SiO2 (amorphous, 4.1 surface OH per nm²), C atom (in C6H16HfN2; bonded to 2 H, N and C; one of 2 alike) of the adsorbed product of the step O-H* + O-Hf(NEtMe)3* → (O)2Hf(NEtMe)2* + HNEtMe (earlier: Hf(NEtMe)4 binds at O-H and loses NEtMe as HNEtMe), at a coverage of 0.69/nm² by r²SCAN ΔSCF on r²SCAN+rVV10 geometries (remark: its lab check passed, but had no case like this; one small patch, and a learned potential made the glass; the surface is metastable, as it has a lower form; the product may have lower forms) → core-level C 1s binding energy (from the vacuum level of the adsorbate-free surface, calibrated to one measured line) 291.02 eV